{"formula": "In-Zn-O in the amorphous phase (In:Zn at. ratio 1:2)", "case": "In atom (bonded to 5 O; to 6 O without the defect; 2.19 Å from the defect) at an O vacancy (charge +2; the missing O was bonded to 3 In and 1 Zn; nearest metals In at 2.2 Å, Zn at 2.2 Å, In at 2.5 Å, In at 2.5 Å and Zn at 3.2 Å)", "xc": "DFT-r2SCAN", "remark": "not checked against measurements; a learned potential made the glass; includes a lasting rearrangement of the glass; without the cell's charged background, about 0.2 eV higher per unit of positive charge; with the core hole its sign may differ", "initial-state chemical shift of the In 1s binding energy from its mean in the defect-free film [eV]": 0.36, "initial-state In 1s core-level binding energy shift relative to the same atom in the defect-free structure [eV]": 0.50}
{"formula": "the reaction CH3CH2I* → C2H5* + I* on Mo(110) precovered with 5.3 I per nm²", "case": "1.12 nm² cell", "xc": "optB88-vdW//rev-vdW-DF2", "remark": "the same calculation in rev-vdW-DF2 missed its lab check on clean surfaces' barriers; any barrier to entering the layer is left out", "saddle-point energy with respect to the gaseous reactant [eV]": -0.15}
{"formula": "otherwise adsorbate-free Ge(001)-(2×1)", "case": "reaction F* + H* → HF(g) (recombinative desorption) at the two atoms of one dimer (Ge-F and Sn-H), 2.56 nm² cell", "xc": "r2SCAN+rVV10", "remark": "not checked against measurements", "reaction energy with products at infinite separation [eV]": 1.23, "energy change of reaction up to the adsorbed products [eV]": 0.99, "energy of desorption of the gaseous product [eV]": 0.24}
{"formula": "SiH4* → SiH3* + H* on Rh(111) with 2.5 Me-amd per nm²", "case": "1.57 nm² cell, Me-amd: N,N'-dimethylacetamidinate", "xc": "optB88-vdW//rev-vdW-DF2", "remark": "the same calculation in rev-vdW-DF2 missed its lab check on clean surfaces' barriers; it may split as it lands; the path may rise further; only an estimate, as no saddle converged", "transition-state energy relative to the adsorbed reactant [eV]": 0.08}
{"formula": "O vacancy with added H and F near the interface of orthorhombic Hf0.5Zr0.5O2(100) on amorphous SiO2", "case": "0.3 Å into the orthorhombic Hf0.5Zr0.5O2 from interface 1", "xc": "DFT-HSE06", "remark": "one site in one model; a metastable level; this method missed its lab check", "Et − EV (+2/+1, o-Hf0.5Zr0.5O2) [eV]": 4.85, "Et − EV (+1/0, o-Hf0.5Zr0.5O2) [eV]": 2.32, "Et − EV (0/-1, o-Hf0.5Zr0.5O2) [eV]": 5.17, "Et − EV (-1/-2, o-Hf0.5Zr0.5O2) [eV]": 4.99}
{"formula": "monoclinic HfO2", "sg": "P21/c", "case": "Ta on Hf's site next to Y on Hf's site, charge +1, spin 1/2, about C1 symmetry, nucleus: Hf with 7 O at 2.06 to 2.18 Å, 2.15 Å from the atom with the most spin", "xc": "DD-PBE0 on HSE06 geometries", "Voronoi atomic spin population ρ [electrons]": -0.015}
{"formula": "Ga-Zn-O in the amorphous phase (Ga:Zn at. ratio 1:1)", "case": "O atom (bonded to 1 Ga and 2 Zn; 3.86 Å from the defect) at interstitial H (charge -1; as a hydroxyl; nearest metals Zn at 2.6 Å, Ga at 2.6 Å, Zn at 2.7 Å, Zn at 2.8 Å and Ga at 2.9 Å)", "xc": "DFT-r2SCAN", "remark": "not checked against measurements; a learned potential made the glass; metals trap two of the electrons; without the cell's charged background, about 0.2 eV higher per unit of positive charge; with the core hole its sign may differ", "initial-state chemical shift of the O 1s binding energy from its mean in the defect-free film [eV]": -0.65, "initial-state O 1s core-level binding energy shift relative to the same atom in the defect-free structure [eV]": -0.18}
{"formula": "near-interfacial Si-site C in the SiO2/4H-SiC(1-100) system", "case": "2.7 Å into the amorphous SiO2 from interface 1, at a site bonded to 4 O, Fermi level at the VBM of 4H-SiC, against graphite and Si", "xc": "DFT-HSE06", "remark": "one site in one model; not checked against measurements", "defect formation energy E_f for q = 0 [eV]": 6.96, "defect formation energy E_f for q = -2 [eV]": 13.94}
{"formula": "CH3N(CH)CH(ads) → CH3NCH(ads) + CH(ads) on Pt(111)", "xc": "rev-vdW-DF2", "TS N···C distance (bond cleavage) [Å]": 2.13, "magnitude of the TS imaginary frequency with the slab atoms held fixed [1/cm]": 446, "Bader charge on the adsorbate in the transition state (net) [e]": -0.01, "E_ZPE(TS) − E_ZPE(IS) [eV]": -0.13}
{"formula": "a-SiO2 with 4.1 surface OH sites per nm²", "case": "band of the C-C stretch of CH3 bonded to C (mixed with the rock of CH3 bonded to C; the higher in wavenumber of 2 such; 2 modes per cell) at the reacting site after the step O-H* + O-Hf(NEtMe)3* → (O)2Hf(NEtMe)2* + HNEtMe (earlier: Hf(NEtMe)4 binds at O-H and loses NEtMe as HNEtMe), 1.5 nm² cell", "xc": "DFT-PBEsol", "remark": "one small patch, and a learned potential made the glass; the product may have lower forms", "⟨d⟩ of the stretching bonds [Å]": 1.522}
{"formula": "clean GaAs (110)", "case": "reaction PH3(g) → PH2* + H* (dissociative adsorption; PH2 goes to the Ga atom and H to the As atom) at two top atoms that face each other across a trough (bare Ga and bare As), 1.35 nm² cell", "xc": "transition-state theory on ωB97M-V//r2SCAN+rVV10", "remark": "r2SCAN+rVV10 missed its lab check on barriers", "log10 of the rate in s⁻¹ per unoccupied site for gas-phase reactant at 1 Torr crossing the barrier at 400 °C": 1.2, "log10 of the rate in s⁻¹ per unoccupied site for gas-phase reactant at 1 Torr crossing the barrier at 550 °C": 1.4, "log10 of the rate in s⁻¹ per unoccupied site for gas-phase reactant at 1 Torr crossing the barrier at 700 °C": 1.6, "log10 k (s⁻¹) for barrier crossing from the adsorbed state, 400 °C": 6.1, "log10 k (s⁻¹) for barrier crossing from the adsorbed state, 550 °C": 7.2, "log10 k (s⁻¹) for barrier crossing from the adsorbed state, 700 °C": 8.0}
{"formula": "gaseous InMe2(GeH3)", "case": "name: (germyl)dimethylindium", "xc": "binary-encounter-Bethe (BEB) theory on G0W0 levels//ωB97X-D3(BJ)", "remark": "not checked against measurements", "total electron-impact ionization cross section at 70 eV [Å²]": 16.3, "total electron-impact ionization cross section at 100 eV [Å²]": 15.5, "total electron-impact ionization cross section at 200 eV [Å²]": 12.0, "total electron-impact ionization cross section at 500 eV [Å²]": 7.04, "total electron-impact ionization cross section at 1000 eV [Å²]": 4.27}
{"formula": "the reaction Hf(MeCp)2(CH3)* → Hf(MeCp)2* + CH3* on Si-terminated HfSi(210) (axes b < c < a)", "xc": "harmonic transition-state theory on r2SCAN+rVV10//rev-vdW-DF2", "remark": "the same calculation in rev-vdW-DF2 missed its lab check on barriers", "200 °C forward rate constant, log10(k/s⁻¹)": 0.8, "300 °C forward rate constant, log10(k/s⁻¹)": 2.8, "400 °C forward rate constant, log10(k/s⁻¹)": 4.2, "log10 of the backward rate constant in site⁻¹ s⁻¹ at 300 °C and unit coverages": 9.9}
{"formula": "ClF3 adsorbed on bare Ta(110)", "case": "coverage 0.81 per nm², reacted: split into Cl (on Ta) and 3 × F (on Ta), 3 Cl-F bonds opened", "xc": "r2SCAN+rVV10", "nonlocal dispersion contribution to the adsorption energy [eV]": -0.39}
{"formula": "alpha-gallium nitride", "case": "Zn_Ga–Cd_Ga pair, net spin 2 μB at charge 0 and 1 μB at charge -1", "xc": "HISS", "remark": "such values missed their lab check", "FWHM at 0 K of the luminescence from electron capture by a centre of charge 0 [eV]": 0.42}
{"formula": "a-In–Ga–Zn–O with cation ratio In:Ga:Zn = 1:1:2", "case": "Zn atom (bonded to 4 O; 3.94 Å from the defect) at an O vacancy holding one H (charge +1; as H on metal; the missing O was bonded to 1 Ga and 2 Zn; nearest metals Ga at 1.9 Å, Zn at 1.9 Å, Zn at 2.5 Å, Ga at 3.3 Å and Zn at 3.4 Å)", "xc": "LAK on r2SCAN geometries", "remark": "such values missed their lab check; a learned potential made the glass", "⁶⁷Zn quadrupolar coupling constant C_Q [MHz]": -26.8}